Simulation summary

- Si in place of one Nb atom 0.7 Å below the Si-terminated NbSi2(10-12) surface: rev-vdW-DF2 (remark: this method missed its lab check on pure metals; metastable, as a structure with a displaced host atom lies lower) substitutional formation energy E_form (Si supplied by solid silicon, Nb removed to solid niobium) 2.52 eV, solute segregation energy (zero at the corresponding site 4.1 Å deep, negative where this site is more stable) -1.45 eV
- otherwise clean Al0.25Ga0.75N(10-10) surface, reaction NH3(g) + CH3* → NH2* + CH4(g) (exchange with a surface group; the molecule's H atom bonds to the surface group's C atom, and the rest of the molecule stays on the surface) at a surface Ga atom, adjacent N-H group, surface supercell of 1.29 nm²: r²SCAN+rVV10 (remark: one random arrangement of the alloy; the saddle covers only a later part of the step) TS distance between the H and C atoms that become bonded 1.32 angstrom, d(N–H) at the TS (bond cleaved) 1.45 angstrom, d(Ga–C) at the TS (bond cleaved) 3.85 angstrom, lower limit of the transition-state imaginary frequency 1100 cm-1
- Zn-doped Σ3 (112)[1-10] symmetric tilt grain boundary of fcc Cu, substituted for Cu, areal solute concentration 6.39 atoms/nm²: PBEsol + Landauer transport (remark: the same calculation in r2SCAN missed its lab check on pure metals' clean boundaries; may not be converged) solute-induced increase in specific grain boundary resistance 0.053 fΩ m², RA 0.157 fΩ m², electron reflection coefficient R (mean) 15.0 %, Landauer G/A 0.9592 ×10¹⁵ S/m²
- fluorinated β-Ga2O3(010), with 11.6 F per nm², reaction Ga* + 3 F* + PEt3(g) → Ga vacancy + GaF3(PEt3)(g) at a top Ga atom (originally bonded to 3 F and 2 O), 1.37 nm² cell: RPBE//r²SCAN+rVV10 (remark: not checked against measurements; the surface is metastable, as it has a lower form) overall reaction energy, normalised to the number of atoms removed 0.76 eV